Formula  System  Theory  Remark  Closest bonding distance of adsorbate C to surface Ir [Å]  Closest bonding distance of adsorbate C to surface O [Å]  Largest C-C bond length change upon adsorption [Å]  Maximum adsorption-induced C–H bond length change [Å]
benzene adsorbed on Ir(111), with a quarter layer of O in fcc hollows (2×2)  0.98 intact molecules per nm²  r2SCAN+rVV10  a bond of the surface opens  2.14  1.40  0.124  0.022